DFT results

LC-ωPBE-D3(BJ)/SMD//B3LYP-D4 predicts that the aqueous cleavage of the Al-F bond of AlF2(H2O)3-F by F⁻ (1 M etchant, 3 more waters treated explicitly, bond from the metal to the incoming group forms first) (remark: this method missed its lab check; ωB97M-V's barriers on metals are below measured ones) has a ΔG‡ at 25 °C (maximum rise in G from the reactants or any prior minimum) of 42.3 kJ mol⁻¹ and a log10 of the Eyring rate constant per bond (s⁻¹) at 25 °C and 1 M etchant of 5.4.